Computed values

Compound	Space group	Case	Functional	Remark	E_vac − E_VBM [eV]	measured
Cs4ZnAs2	R-3m	(11-20) surface, 12.3 Å film	hybrid DFT (HSE06)	-	2.50	-
Cs2MnBr6	Fm-3m	(111) surface, 12.2 Å film	hybrid DFT (HSE06)	-	6.79	-
(001)-oriented CuSbS₂ surface	C2/c	5.3 Å thick layer	DFT (LDA)	-	4.91	CuSbS2 (Pnma): ionisation energy 4.98 eV (surface cleaned in vacuo, no thermal treatment, Sb- and S-rich surface, XPS)
CaO₄Cl₂	-	2D slab	optB88-vdW	-	5.20	-
LaTlI	P3̄m1	2D slab, 2-layer stack	EV93	-	3.73	-
Ga₄TeS₃	Cm	2D slab, 1 ML	rVV10	doubtful	5.35	-
Ba2CaMoO6	C2/m	(010) surface, 11.7 Å film	DFT (r2SCAN)	-	5.16	-
(110)-oriented BaMgH₄ surface	Cmcm	3.9 Å thick layer	DFT-PBEsol	-	4.66	-
(010)-oriented PbCd₃S₄ surface	Cm	6.3 Å thick layer	DFT (r2SCAN)	-	5.37	-
(112̄0)-oriented CaZnPH surface	R3̄m	9.9 Å thick layer	DFT-PBEsol	-	3.98	-
SnPtO₄	C2/m	2D slab, 2-layer stack	r2SCAN+rVV10	-	7.64	-
(100)-oriented Cs₂GeF₂Cl₄ surface	I4/mmm	7.0 Å thick layer	hybrid DFT (HSE06)	-	7.69	-
(010)-oriented MnGa₂O₄ surface	C2/m	4.5 Å thick layer	DFT (r2SCAN)	not the ground state	4.34	-
(100)-oriented Zr₂N₂O surface	I4/mmm	8.0 Å thick layer	hybrid DFT (HSE06)	-	5.37	-
(110)-oriented Li₂BrI surface	I4̄2d	6.4 Å thick layer	DFT (r2SCAN)	-	6.84	-
Cd4HgO5	C2/m	(100) surface, 9.6 Å film	hybrid DFT (HSE06)	-	5.31	-
Sn₃Se₃S	-	Se_Sn⁰ (next to 2 S and 2 Se) in a sheet, cell size N_atoms = 28	DFT (r2SCAN)	doubtful	5.18	-
(100)-oriented Cd₂SnGeAs₄ surface	I4̄2m	11.8 Å thick layer	DFT (r2SCAN)	-	5.16	-
KCrOsO6	P312	(11-20) surface, 5.1 Å film	HSEsol	not the ground state; doubtful: this k-mesh is coarse for a metal	6.92	-
(112̄0)-oriented CsKCd₂Sb₂ surface	P3̄m1	4.8 Å thick layer	DFT-PBEsol	-	3.05	-
(100)-oriented CsO₂Cl surface	Cmcm	16.2 Å thick layer	DFT (r2SCAN)	-	4.95	-
(112̄0)-oriented AcCuTeO₆ surface	P312	10.4 Å thick layer	BEEF-vdW	-	6.57	-
rock-salt SrS	Fm-3m	(110) surface, 4.2 Å film	DFT (r2SCAN)	-	4.79	-
(100)-oriented CsAgS₃ surface	C2/c	11.2 Å thick layer	hybrid DFT (HSE06)	-	5.30	-
Cu₂SiS₃	-	thin (010)-oriented layer, film thickness ~11 Å, plane indexed on the ordered lattice	DFT-PBEsol	-	4.68	-
(110)-oriented Sr₃BeN₂O surface	P4/mmm	7.9 Å thick layer	BEEF-vdW	-	3.08	-
MgZn2Te3	I-4m2	(100) surface, 8.7 Å film	hybrid DFT (HSE06)	-	5.94	-
Hf2Pt2S3Se5	-	sheet	DFT (LDA)	doubtful	5.70	-
(001)-oriented SrReF₆ surface	Fm3̄m	13.0 Å thick layer	HISS	-	7.65	-
chalcopyrite CuBSe2	I-42d	(110) surface, 7.4 Å film	r2SCAN+D3(BJ)-ATM	-	5.24	-
(110)-oriented Si₂CGe surface	Fmm2	9.7 Å thick layer	DFT (r2SCAN)	-	4.95	-
(112̄0)-oriented Sc₂SiS surface	R3̄m	3.7 Å thick layer	hybrid DFT (HSE06)	doubtful: this k-mesh is coarse for a metal	4.57	-